First-principles data

Formula, Case, Method, Remark, A_iso(²⁹Si) [MHz], Axial component b of the ²⁹Si hyperfine tensor (A∥ = a + 2b) [MHz]
diamond cubic silicon, "arsenic–platinum defect pair (As_Si–Pt_Si), charge -1, spin 1, about C3v symmetry, nucleus: Si with 4 Si at 2.36 to 2.37 Å, 3.8 Å from the atom with the most spin, mean of 6 alike", PBEsol on HSE06 geometries, "the ground state is unsure; sensitive to the k-mesh; rough, as it's sensitive to the k-mesh; the isotropic part lacks core polarization", -9.81, -0.99